First-principles data

Calculations on half-Heusler ZrPdPb with r²SCAN yield a maximum longitudinal piezoelectric constant e33 of 0.04 C/m2, a highest longitudinal piezoelectric charge constant of 0.4 pC/N, a maximum longitudinal piezoelectric voltage coefficient of 1.7 mV m/N, a maximum shear-mode piezoelectric charge coefficient of 0.6 pC/N, a hydrostatic charge constant (dh) of 0.0 pC/N and a maximum thickness-extensional electromechanical coupling k_t² of 0.0 %.